First-principles data

With r²SCAN+rVV10, we obtain for K2RuCl6 in I4/mmm an E_f of -1.54 eV/atom. With DFT-r2SCAN, we obtain for Tl2AgGaF6 in C2/m a magnetic moment per atom of 0.00 Bohr magnetons per atom.